DFT-r2SCAN predicts that a self-supporting film (orientation (110), thickness 1.14 nm) of Cu (space group Fm3̄m) (slab of 9 atomic layers, ordered H adlayer (5.5 atoms/nm²) on the top surface, 300 K, transport along [001]) (remark: not checked against measurements) has a ballistic conductance per width of 11.0 G₀/nm, a ballistic conductance per cross-sectional area of 0.749 ×10¹⁵ S/m², a ratio to the bulk's ballistic conductance per area of 0.676, a ratio to the bulk's conductivity (at the same constant relaxation time) of 0.518 and a ratio to the clean film's ballistic conductance (along the same crystal direction) of 0.777. r²SCAN+rVV10 predicts that the band of the twist of NH2 bonded to N and Ru (mixed with the bend of NH bonded to N and Ru; rock of NH2 bonded to N and Ru; one mode per cell) at the reacting site after the step O-Ru(EtCp)* + N2H4 → O-Ru(NHNH2)* + EtCpH (earlier: Ru(EtCp)(dmpd) binds at O-H and loses dmpd as Hdmpd; dmpd = 2,4-dimethylpentadienyl) on (101)-oriented alpha-cristobalite SiO₂ with 4.9 Q3 Si-OH surface sites per nm² (computational cell 1.6 nm² in area) (remark: such values missed their lab check in r2SCAN+rVV10; the product may have lower forms) has a harmonic wavenumber of 1124 cm-1 and a harmonic wavenumber with D in place of H of 821 cm-1. PBEsol on HSE06 geometries predicts that a boron substitutional on carbon complexed with a magnesium substitutional on silicon (B(C)–Mg(Si)) in 4H-SiC (4H polytype, charge 0, spin 1/2, on the hexagonal site of Si and the quasi-cubic site of C, about C1 symmetry, nucleus: Si with 4 C at 1.86 to 1.89 Å, 1.86 Å from the atom with the most spin, the higher in isotropic coupling's size of 2 such) (remark: this charge is never the stable one; the isotropic part lacks core polarization) has an isotropic ²⁹Si hyperfine coupling a of 13.8 MHz and an axial ²⁹Si hyperfine coupling b (A∥ = a + 2b) of -0.71 MHz. transition-state theory on r²SCAN+rVV10 predicts that one Ne atom in amorphous phase of MgSiO₃ (at one cell's bottleneck, in a ring of 3 Mg, 3 Si and 6 O atoms, centred 1.6 Å from the nearest atom of the undisturbed glass, closest contact Ne to Mg 2.13 Å) (remark: not checked against measurements; a learned potential made the glass; uncertain by an order of magnitude or more; a real film may be far more permeable) has a log10 of the permeability in mol/(m s Pa) (that cell's, dilute gas, 25 °C) of -46.7, a log10 of the permeability in mol/(m s Pa) (that cell's, dilute gas, 200 °C) of -34.7, a log10 of the permeability in mol/(m s Pa) (that cell's, dilute gas, 400 °C) of -28.6 and a log10 of the permeability in mol/(m s Pa) (that cell's, dilute gas, 900 °C) of -22.4. r²SCAN ΔSCF gives an In atom (neighbours O at 2.06, 2.10 and 2.10 Å; H at 1.68 Å; nearest metal Ga at 3.39 Å; 1.68 Å from the defect) at interstitial H (charge -1; as H on metal; nearest metals In at 1.7 Å, Ga at 2.7 Å, In at 2.8 Å, Ga at 2.8 Å and Ga at 3.4 Å) in a-In-Ga-O (cation ratio In:Ga = 1:1) (remark: not checked against measurements; a learned potential made the glass; usually not the lowest form at this charge; without the cell's charged background, about 0.2 eV higher per unit of positive charge) a core-level In 3d binding-energy shift (relative to its element's mean in the defect-free film) of 0.34 eV. DFT-r2SCAN gives Ru segregated to the coincidence interface between Mo(110) and Ti(0001) (most strongly compressed Mo site, area per solute 1.05 nm², surface cells matched 15:14, θ = 0.4°, ε(Ti) = 1.4% and -0.6%) (remark: not checked against measurements; an idealized interface, with no sites tried inside the Ti; the partner has distorted; may depend strongly on the coverage) a segregation energy from a substitutional site in bulk Mo (negative if bound) of -0.15 eV. DFT-r2SCAN predicts that a Zn atom (bonded to 3 O; to 4 O without the defect; 1.79 Å from the defect) at an O vacancy (charge 0; the missing O was bonded to 1 Ga and 2 Zn; nearest metals Ga at 1.5 Å, Zn at 1.6 Å, Zn at 1.8 Å, Zn at 2.9 Å and Zn at 3.8 Å) in a-Ga-Zn-O (cation ratio Ga:Zn = 1:1) (remark: not checked against measurements; a learned potential made the glass; with the core hole its sign may differ) has an initial-state Zn 1s binding-energy shift (relative to its element's mean in the defect-free film) of 0.36 eV and an initial-state Zn 1s binding-energy shift (relative to the same atom without the defect) of 0.92 eV. harmonic transition-state theory on optB88-vdW//rev-vdW-DF2 predicts that HCHO* → HCO* + H*, Ru(0001), 1.9 chd nm⁻² precoverage (1.59 nm² cell, chd: 1,3-cyclohexadiene) (remark: the same calculation in rev-vdW-DF2 missed its lab check on clean surfaces' barriers; any barrier to entering the layer is left out) has a log10 of the reaction probability per collision from the gas (300 °C, if the layer doesn't block it) of 0.0. RPBE//rev-vdW-DF2 predicts that SiCl₄ adsorbed on Si-terminated PtSi(011) (b < a < c) precovered with 10.1 Pt nm⁻² (slab area 1.58 × 10⁻¹⁴ cm² per cell) (remark: the same calculation in rev-vdW-DF2 missed its lab check on clean surfaces; it binds differently on the clean surface) has a change in adsorption energy from the clean surface (positive if weaker) of 0.19 eV. DFT-HSE06 gives a Ga dangling bond with three N back-bonds plus an added Br atom near the interface between SiO₂ and the polar faces of GaN (SiO₂/GaN interface 1, gallium-polar (0001) orientation of the GaN, 0.7 Å into the GaN) (remark: one site in one model; the passivant also bonds to other atoms) a net spin moment (charge state +1) of 1 μB, a length of the Br atom's shortest bond, to Ga (charge state +1) of 2.589 Å, an intrinsic atomic orbital (IAO) charge of the Br atom (charge state +1) of 0.31 e and a largest Hirshfeld spin of one atom, on Br (charge state +1) of 0.53 μB. r²SCAN+rVV10//rev-vdW-DF2 gives CH(ads) → C(ads) + H(ads) on Ir(111) covered with 3.9 N atoms nm⁻² (slab area 1.03 × 10⁻¹⁴ cm² per cell) (remark: the same calculation in rev-vdW-DF2 missed its lab check on clean surfaces' barriers) an activation barrier from the adsorbed reactant of 1.24 eV, a reverse activation barrier from the separately adsorbed products of 0.58 eV and an energy of the transition state less that on the clean surface, both relative to the gas of 0.66 eV. HSE06 ΔSCF on r²SCAN geometries gives a Zn atom (with a share of the trapped electrons; neighbours O at 1.98, 2.00 and 2.12 Å; nearest metal Ga at 2.47 Å; 1.71 Å from the defect) at an O vacancy (charge 0; the missing O was bonded to 1 In, 2 Ga and 1 Zn; nearest metals Ga at 1.5 Å, Zn at 1.7 Å, Ga at 2.3 Å, In at 2.3 Å and Ga at 3.5 Å) in amorphous In-Ga-Zn oxide (In:Ga:Zn = 1:4:1) (remark: not checked against measurements; a learned potential made the glass) a core-level Zn 2p binding-energy shift (relative to its element's mean in the defect-free film) of -0.43 eV. r²SCAN molecular dynamics predicts that one impact of a neutral 50 eV Ar atom on aminated monoclinic HfO2(001), with 3.8 bridging NH2 and 3.8 bridging OH per nm², after adding 3.8 HF per nm² (incident along the normal, on a line that passes 0.12 Å from F 0.3 Å above the top and 1.94 Å from Hf 0.8 Å below the top, slab at 0 K, depths below the host's highest atom, negative above it) (remark: one trajectory, not a mean) has a depth of the projectile (at 0.8 fs) of -3.82 Å, a depth of the projectile (at 5 fs) of -3.17 Å, a depth of the projectile (at 9.2 fs) of -2.52 Å, a depth of the projectile (at 13.4 fs) of -1.89 Å, a depth of the projectile (at 17.8 fs) of -1.32 Å and a depth of the projectile (at 18.8 fs) of -1.22 Å. LDA on r²SCAN+rVV10 geometries predicts that a shorted metal-ferroelectric-metal structure of Pca2_1 Hf₀.₅Zr₀.₅O₂(001) with W(110) as top and bottom electrodes (8 cation planes thick, ordered alloy, bcc W strained to fit the film, single domain, polarization counted from cubic fluorite, with Si in place of all the outermost cations at its top interface, polarized away from the top interface) (remark: not checked against measurements; an interface reacted) has an out-of-plane electric field in the film (negative if it opposes the polarization) of 0.7 MV/cm. r²SCAN on r²SCAN+rVV10 geometries predicts that a substrate-free Hf₀.₅Zr₀.₅O₂ film 6 cation layers thick, cut parallel to the (001) plane of the monoclinic P21/c crystal (2×1 cell with Hf and Zr in alternating planes, unpassivated surfaces, 1 Be replacing Hf and 1 O vacancy per 53-Å² cell, dopants in the outer cation layer at the side with the lower vacuum level before doping) (remark: the same calculation in r2SCAN+rVV10 missed its lab check) has a segregation energy from the film's middle (negative if favorable) of -1.788 eV per Be. r²SCAN on HSE06 geometries gives a rhodium interstitial defect (Rhᵢ) in wurtzite GaN (space group P6₃mc) (charge +1, spin 1, about C3v symmetry, nucleus: Ga with 4 N at 1.92 to 1.94 Å, 4.12 Å from the atom with the most spin, mean of 3 alike) a quadrupole coupling eQVzz/h of ⁶⁹Ga of 5.13 MHz and a net spin on the atom (in its Voronoi cell) of 0.022 electrons.